Q: What does r2SCAN give for EuNi5As3 [Cmcm, No. 63]?
A: The E_f is -0.6 eV per atom.